- ordered Mg0.8Hg0.2S [R3m]: DFT (r2SCAN) phonon cutoff frequency 422 cm^-1, ωLO,max at Γ 422 cm^-1, arithmetic mean of the phonon frequencies 227 cm^-1, Debye temperature ΘD based on the mean phonon frequency ⟨ω⟩ 435 K, largest phonon DOS gap 11 cm^-1, E_ZPE 42.2 meV/atom
- Ti2O(PO4)2 [P-1]: DFT (r2SCAN) phonon cutoff frequency 1235 cm^-1, ωLO,max at Γ 1229 cm^-1, arithmetic mean of the phonon frequencies 497 cm^-1, Debye temperature ΘD based on the mean phonon frequency ⟨ω⟩ 954 K, largest phonon DOS gap 104 cm^-1, E_ZPE 92.5 meV/atom
- MgNi2O3(O2) [Cmcm]: r²SCAN+U (remark: has imaginary modes; may be too low, without LO-TO splitting) phonon cutoff frequency 1136 cm^-1
- Sn2GeSe3 [Immm]: r²SCAN+rVV10 (remark: may be too low, without LO-TO splitting) phonon cutoff frequency 177 cm^-1